First-principles data

With TM, we obtain for MnFeSe$_2$ in P-4m2, tetragonal (uniaxial ε_[001] = +3%, ε$_⊥$ = 0) a magnetization M of 0.9 Bohr magnetons per atom.
Calculations on Ba$_2$MnTeO$_6$ in P4/mmm, tetragonal (P4/mmm configuration, 67% heteroatomic pairs) with HISS yield a magnetization M of 0.5 Bohr magnetons per atom.
With r2SCAN meta-GGA, we obtain for Mn$_2$Fe$_4$PdNi$_5$ in Pmm2, orthorhombic (remark: doubtful: it relaxed to a cell whose proportions differ from the given one's by over 8%) a magnetization M of 2.0 Bohr magnetons per atom.
With HSE06 hybrid DFT, we obtain for CuAu-I-type PtMn (under biaxial strain of +3% in the (100) plane, other dimensions fixed) a magnetization M of 0.0 Bohr magnetons per atom.
Calculations on GdScCu$_4$ in Pnnm, orthorhombic with r2SCAN meta-GGA yield a magnetization M of 1.2 Bohr magnetons per atom.
Calculations on CrPt$_6$Au in P4/mmm, tetragonal (↑↓↑↓ spin stacking of (001) planes) with r2SCAN meta-GGA yield a magnetization M of 0.0 Bohr magnetons per atom.
With HSE06 hybrid DFT, we obtain for Ba$_2$IrScO$_6$ in I4/mmm, tetragonal a magnetization M of 0.2 Bohr magnetons per atom.
With rMGGAC, we obtain for Fe$_2$In in P-3m1, trigonal a magnetization M of 1.7 Bohr magnetons per atom.
With r2SCAN+rVV10, we obtain for Ti$_2$ZrMoS$_8$ in P2/m, monoclinic (constrained to the Ti$_2$ZrMoSe$_8$ lattice) a magnetization M of 0.2 Bohr magnetons per atom.
Calculations on TiCoPtAl in F-43m, cubic with DFT (PBEsol) yield a magnetization M of 0.4 Bohr magnetons per atom.
With HSE06 hybrid DFT, we obtain for BaMn$_2$NP in Cmcm, orthorhombic (remark: not the ground state; doubtful: the result may owe much to the strain of another method's geometry) a magnetization M of 1.3 Bohr magnetons per atom.
Calculations on dinickel orthosilicate (Ni$_2$SiO$_4$) in Fd-3m, cubic with TASK yield a magnetization M of 0.6 Bohr magnetons per atom.
With DFT (PBEsol), we obtain for CoPt$_4$Ni$_8$ in C2/m, monoclinic a magnetization M of 0.6 Bohr magnetons per atom.
With PBE+U, we obtain for CaV$_3$O$_6$ in R3m, rhombohedral a magnetization M of 0.5 Bohr magnetons per atom.
Calculations on TmCd$_3$ in Pm-3m, cubic with HSE06 hybrid DFT yield a magnetization M of 0.3 Bohr magnetons per atom.
With v2-sregTM, we obtain for Sc$_2$MnCuAl$_4$ in Amm2, orthorhombic a magnetization M of 0.3 Bohr magnetons per atom.
With WC, we obtain for NbRh$_2$Fe in P4/mmm, tetragonal a magnetization M of 0.8 Bohr magnetons per atom.
With HSE06 hybrid DFT, we obtain for dimanganese trisulfide (Mn$_2$S$_3$) in R-3c, rhombohedral (P = 4.5 GPa) a magnetization M of 0.0 Bohr magnetons per atom.
With DFT (PBEsol), we obtain for FeIr$_3$ in Pm-3m, cubic (uniaxially strained by +1.5% along [110]) a magnetization M of 0.0 Bohr magnetons per atom.
Calculations on TaNi in Pm-3m (on the lattice of TaCu) with r2SCAN+SOC yield a magnetization M of 0.4 Bohr magnetons per atom.
Calculations on Gd3TiO in P-4m2 (on the lattice of Gd3ZrO) with DFT (PBEsol) (remark: doubtful) yield a magnetization M of 0.0 Bohr magnetons per atom.
With DFT (PBEsol), we obtain for ScTi$_2$FeO$_6$ in R3, rhombohedral a magnetization M of 0.3 Bohr magnetons per atom.
With DFT (PBEsol), we obtain for MnGe$_4$Te$_5$ in I4, tetragonal (remark: not the ground state) a magnetization M of 0.5 Bohr magnetons per atom.
Calculations on PrSCl in P4/nmm, tetragonal (+2.4% shear, axes [110] and [001]) with r2SCAN meta-GGA yield a magnetization M of 0.7 Bohr magnetons per atom.